Calculated properties

Calculations on Y2Ni2Ga3 (C2/m) (+3% shear strain between [010] and [001]) with PBEsol yield a calculated Eg of 0.00 eV.
With AM05, we obtain for Pb₂ScKO₆ (P4/mmm) (at 6 GPa) a N(E) within ~0.2 eV of EF of 0.120 states/eV per atom.